According to r2SCAN, SrYGa in Cmcm, orthorhombic has a K_0 of 28 GPa.
According to r2SCAN, Sr3PdPt6B2 in R-3m has a K_0 of 132 GPa.
At the r2SCAN+rVV10 level, Ba₃Au₄Sb₂ in C2/m, monoclinic shows a K_0 of 54 GPa.
At the r2SCAN level, wurtz-kesterite Ag₂FeSiS₄ shows a K_0 of 66 GPa.